compound & space group & case & method & remark & result \\
\hline
ordered Hf0.25Ti0.75O2 & Immm & +1.5% [010] uniaxial strain & PBE & - & lattice constant a 6.044 Å; lattice constant b 6.724 Å; lattice constant c 6.686 Å; density 5.501 g/cm³; mean distance to the nearest neighbour 1.973 Å; shortest distance from O to its first shell of neighbours 1.956 Å \\
CoPdTe4 & P2/m & -0.8% isotropic strain within the (001) plane & LDA & - & lattice constant a 5.097 Å; lattice constant b 3.805 Å; lattice constant c 6.822 Å; density 8.482 g/cm³; mean distance to the nearest neighbour 2.529 Å; shortest distance from Co to its first shell of neighbours 2.498 Å \\
SbNbTe4 & P-6m2 & -1.2% [1-100] uniaxial strain & PBE+D3(BJ) & - & lattice constant a 3.647 Å; lattice constant c 14.20 Å; density 7.308 g/cm³; mean distance to the nearest neighbour 2.909 Å; shortest distance from Nb to its first shell of neighbours 2.789 Å; longest distance from Nb to its first shell of neighbours 2.799 Å \\
VMn3O8 & Pmmm & +1.5% isotropic strain within the (010) plane & PBE & doubtful & lattice constant a 2.904 Å; lattice constant b 6.280 Å; lattice constant c 6.449 Å; density 4.853 g/cm³; mean distance to the nearest neighbour 1.910 Å; shortest distance from O to its first shell of neighbours 1.899 Å \\